Simulation summary

tetragonal Al3BP4 in P-4m2 / r²SCAN / mean atomic volume 18.2 Å³ per atom
monoclinic CdHg2ZnS4 in Cm, uniaxially strained by -1% along [100] / PBEsol / calculated smallest valence-to-conduction band gap at the same k-point 0.320 eV
triclinic In5GaN2P2As2 in P1 / r²SCAN / enthalpy of formation -0.18 eV per atom
PtFe2 in Fm-3m / SCAN / mean atomic volume 16.3 Å³ per atom
trigonal YAgS2 in P-3m1 / DD-r2SCANH / calculated energy gap 2.62 eV
monoclinic Hf2SnPbO8 in C2 / PBEsol / enthalpy of formation -2.38 eV per atom
monoclinic Ti4NO in P2/m / HSE06 / B_0 212 GPa
monoclinic YAgPb2S4 in P2/m / LDA (remark: doubtful) / hole eff. mass (directional harmonic avg.) 0.355 m_e
bcc Ta, uniaxially strained by +2% along [001] / r²SCAN / phonon contribution to the basal-plane electrical resistivity at 300 K 14.38 μΩ·cm / ρ_c (phonon-limited, 300 K) 15.19 μΩ·cm / e-ph coupling constant 1.026 / electronic MFP λ_e (T = 300 K) 3.316 nm [experimental value: unstrained Ta (Im-3m): resistivity = 12.4 μΩ cm (bulk), electron–phonon coupling constant = 0.73 (tunnelling); unstrained Ta (bcc, Im-3m): resistivity = 12.4 μΩ cm (291 K)]
monoclinic K3Sc3Te5Se in Cm / PBEsol / B_0 34 GPa
tetragonal LaLuScCu3 in I4/mmm / r²SCAN / crystal density 7.681 g cm⁻³ / mean distance to the closest neighbouring atom 2.871 angstrom / unit-cell edge length a 4.784 angstrom / c-axis lattice parameter 20.76 angstrom / d_avg (Cu site to first-shell neighbours) 3.098 angstrom
cubic Na2PdH6 in Fm-3m, uniaxially strained by +2% along [001] / r2SCAN+D3(BJ) / static relative permittivity 6.8
delafossite AgAlO2 in R-3m, at 3 GPa / r²SCAN / volumetric strain -1.652 %
trigonal Ti3MoAl2C2 in P3m1 / PBEsol / enthalpy of formation -0.68 eV per atom
hexagonal MoAl5 in P-62m / PBEsol / bulk resistivity at room temperature 31.0 μΩ·cm
tetragonal KGaSnS4 in I-4 / r2SCAN+D3(BJ) / calculated smallest valence-to-conduction band gap at the same k-point 2.982 eV [experimental value: KGaSnS4 (cubic, Pa-3): band gap = 2.1 eV]